DFT results

HSE06 predicts that HgIn5Br6 (C2/m, No. 12) has a magnitude of the largest In magnetic moment within atomic spheres of 0.28 Bohr magnetons.